Computed values

compound; symmetry; functional; remark; net magnetic moment μ [Bohr magnetons per atom]
cubic HgNbO₃; Pm3̄m, no. 221; r2SCAN meta-GGA; -; 0.00
rhombohedral Nd₃YAl₄O₁₂; R3̄c, no. 167; HSE06 hybrid DFT; 4f moments left out; 0.00
orthorhombic Zn₂GaTaN₄; Pmn2₁, no. 31; r2SCAN meta-GGA; -; 0.00
orthorhombic Sr₂Bi₂O₅; Pnma, no. 62; r2SCAN meta-GGA; -; 0.00
hexagonal Pb₂Sc₁₂N₈S₃; P6̄m2, no. 187; r2SCAN meta-GGA; -; 0.00
tetragonal KSr₃N₆; P4/nmm, no. 129; r²SCAN+rVV10; -; 0.00
tetragonal Ba₂OTe; P4/nmm, no. 129; HSE06 hybrid DFT; -; 0.00
LaLu3Pa4O16; P-4m2; HSE06 hybrid DFT; -; 0.00
MnCrHfO7; R-3; r²SCAN+U+rVV10; the magnetic order is undecided; 0.30
trigonal HgHfSe₂; P3̄m1, no. 164; r²SCAN+rVV10; -; 0.00
TlLu15Bi16O48; R3; r²SCANh; -; 0.00
hexagonal YZrRe₃Os; P6̄m2, no. 187; r2SCAN meta-GGA; -; 0.00
B2AsP; Pca21; r²SCAN+rVV10; -; 0.00
trigonal Ag₃TiCl₆; P3̄1c, no. 163; r2SCAN meta-GGA; -; 0.00
triclinic Au₄Ge₃P₅; P1, no. 1; r2SCAN meta-GGA; -; 0.00
hexagonal Ti₃CrC₄; P6₃/mmc, no. 194; r2SCAN meta-GGA; -; 0.00